{"formula": "β-Y2Si2O7", "sg": "C2/m", "case": "Ba substituting for Y, 1 in 6", "xc": "DFT (PBEsol)", "energy of substitution [eV]": 4.51}
{"formula": "Cu₃Ga₈Ge₄", "sg": "C2, No. 5", "xc": "hybrid DFT (HSE06)", "density of electronic states g(E) within roughly 0.4 eV on either side of the Fermi level [states/eV per atom]": 0.242}
{"formula": "ordered CaSnAs₀.₅P₀.₅", "case": "(110) surface slab, about 12 Å thick", "xc": "HISS+SOC", "density of electronic states g(E) within roughly 0.2 eV on either side of the Fermi level [states/eV per atom]": 0.215}
{"formula": "AsCaPt", "sg": "P-6m2, No. 187", "case": "(11-20) surface plane, 8.4 Å film", "xc": "DFT (r2SCAN)", "mean distance to the closest neighbouring atom [angstrom]": 2.596, "film thickness measured between the outermost atomic centers [angstrom]": 6.908, "minimum distance between any two atoms [angstrom]": 2.375}
{"formula": "ScPd2Cu", "sg": "I4/mmm", "case": "(100) surface, 4.0 Å film", "xc": "DFT (r2SCAN)", "mean distance to the closest neighbouring atom [angstrom]": 2.641, "film thickness measured between the outermost atomic centers [angstrom]": 2.152, "minimum distance between any two atoms [angstrom]": 2.637}
{"formula": "Fe₂Ni", "sg": "Pnma, No. 62", "case": "(1 0 0) surface plane, 10.0 Å film", "xc": "DFT (PBEsol)", "net magnetization [μB/atom]": 1.94}
{"formula": "BHf₄In₂N", "sg": "P-3m1, No. 164", "case": "Se atom occupying a B lattice site (Se_B), 1 in 4", "xc": "r2SCAN+SOC", "density of electronic states g(E) within roughly 0.4 eV on either side of the Fermi level [states/eV per atom]": 0.350}
{"formula": "CoPt3", "sg": "Pm-3m", "case": "Pb substituting for Pt, 1 in 24", "xc": "hybrid DFT (HSE06)", "density of electronic states g(E) within roughly 0.4 eV on either side of the Fermi level [states/eV per atom]": 0.494, "near-E_F spin polarization [%]": -4.66, "net spin magnetic moment per cell [μ_B]": 25.83, "largest atomic spin magnetic moment [μ_B]": 2.519}
{"formula": "BiLuO₄", "sg": "C2/c, No. 15", "case": "(0 1 0) surface plane, 10.9 Å film", "xc": "hybrid DFT (HSE06)", "electron affinity (EA) [eV]": 5.75}
{"formula": "Sb2STe2", "sg": "R-3m", "case": "sheet, 1 layer", "xc": "r2SCAN+rVV10", "cleavage energy [J m⁻²]": 0.31}
{"formula": "AcCsTe₂", "sg": "R-3m, No. 166", "case": "Sb atom occupying a Te lattice site (Sb_Te), 7.14% Sb", "xc": "DFT (r2SCAN)", "net spin magnetic moment per cell [μ_B]": 1, "largest atomic spin magnetic moment [μ_B]": 0.547}
{"formula": "Cr₂TaW", "sg": "Fm-3m, No. 225", "case": "(1 1 0) surface plane, 6.4 Å film", "xc": "rev-vdW-DF2", "remark": "doubtful: it includes the strain energy of another functional's geometry", "surface energy per unit area [J m⁻²]": 3.45}
{"formula": "Si₆VW₂", "sg": "I4/mmm, No. 139", "case": "(1 1 0) surface plane, 4.5 Å film", "xc": "vdW-DF3-opt1", "density of electronic states g(E) within roughly 0.2 eV on either side of the Fermi level [states/eV per atom]": 0.866}
{"formula": "Co3Pt4Ni2", "sg": "C2/m", "case": "(100) surface, 7.8 Å film", "xc": "hybrid DFT (HSE06)", "remark": "doubtful: it includes the strain energy of another functional's geometry", "surface energy per unit area [J m⁻²]": 1.82}
{"formula": "AlN₂SiTi₄", "sg": "P-6m2, No. 187", "case": "(11-20) surface plane, 5.9 Å film", "xc": "hybrid DFT (HSE06)", "WF [eV]": 3.45}
{"formula": "H₃HgP", "sg": "P2₁/m, No. 11", "case": "nanosheet, 1 layer", "xc": "vdW-DF-cx", "ionization potential [eV]": 5.97}